First-principles data

According to DFT-r2SCAN, TlCeSe2 in No. 166 (remark: the magnetic order is undecided) has a largest atomic moment of 1.02 μB, a magnetisation of 0.00 T and a lead of parallel spins over the best other order of -1 meV per magnetic atom. According to DFT-r2SCAN, a neutral Cu vacancy in La4Cu3RhO12 in P21/c has a change of the net moment by a vacancy of 0.97 μB. At the r2SCAN+D4 level, Bi3O2S2I in No. 107 shows a formation energy of -0.9 eV/atom. At the DFT-r2SCAN level, LaRhC2 in No. 76 shows a bulk modulus of 150 GPa. At the DD-RSH-CAM with spin-orbit coupling level, sodium bismuth disulfide (NaBiS2) in No. 227 shows a theoretical excess of the least direct gap over the band gap by DD-RSH-CAM of 0.32 eV. At the DFT-r2SCAN level, Eu6ClF13 in No. 14 shows a volume of 15 Å³/atom. At the a fit to the RPA's screening (on r2SCAN's bands) level, ordered Mg0.2Hg0.8Se0.1S0.9 in No. 5 shows an inverse range of the screening of 1.26 Å⁻¹. At the the study of a defect (r2SCAN+rVV10, against HSE06's band edges, with one trapped carrier's self-interaction removed) level, substitutional B on the Si site (BSi) in silicon(IV) sulfide (SiS2) in No. 72 shows a dopant's formation energy in mid-gap of 0.62 eV. At the the study of doping limits (r2SCAN, against HSE06's band edges) level, BaSrSmAgO5 in No. 26 shows a p-type doping limit above the valence-band top of 0.96 eV, a n-type doping limit below the conduction-band bottom of 1.14 eV and a lower doping limit of 0.96 eV. According to r2SCAN+rVV10, the (114) surface of Li2BeZnGa2As4 in P-4m2 has an ionization potential of 4.5 eV. According to DFT-r2SCAN, Nb35WN18 in No. 8 has a bulk modulus of 272 GPa. According to DFT-r2SCAN, LaSbS3 in No. 62 has a volume of 25 Å³/atom. At the HSE06, as a correction to r2SCAN+rVV10 level, the (0001) surface of Cs2S in P63/mmc shows an ionisation energy by HSE06 of 2.13 eV and an electron affinity by HSE06 at the most stable face of -0.88 eV. At the DFT-r2SCAN level, ScIn7O12 in No. 146 shows a formation energy of -2.1 eV/atom. At the a learned potential, harmonic, on a structure that the potential relaxed and DFT didn't level, BaCa8Cu7F32 in Cmmm shows a lowest optical phonon at Γ (negative if imaginary) by a learned potential of 22 cm⁻¹, a highest phonon at Γ without the LO shift by a learned potential of 530 cm⁻¹, a lowest phonon among the waves that double the cell (negative if imaginary) by a learned potential of -20 cm⁻¹, a most imaginary phonon (negative, or 0 if there is none) by a learned potential of -20 cm⁻¹ and a top of the phonon spectrum by a learned potential of 556 cm⁻¹. At the DFT-r2SCAN level, the (1 0 0) face of Na2S·5H2O in No. 63 shows a surface energy of 0.3 J/m2. At the DFT-r2SCAN level, AlZr3Ge2Se3 in Pmmn shows a formation energy of -1.2 eV/atom. According to r2SCAN+rVV10, Ga2GeTe in No. 115 has a formation energy of -0.2 eV/atom. At the DFT-r2SCAN level, Ni6IrCu in No. 65 shows a bulk modulus of 221 GPa. At the DFT-r2SCAN level, KPdNb3O9 in Pnc2 shows a bulk modulus of 133 GPa. According to r2SCAN+rVV10, ordered Cs0.5Li0.5GaTeSe in No. 11 has a volume of 31 Å³/atom. At the DFT-r2SCAN level, Mn2Co2CuSb2 in No. 115 shows a formation energy of -0.1 eV/atom. At the HSEsol level, SrCu15ZnGa8Al7Te32 in P1 shows a formation energy of -0.5 eV/atom. According to r2SCAN+rVV10, Tl2CuVSe4 in P2/c has an energy above competing phases of 9 meV/atom.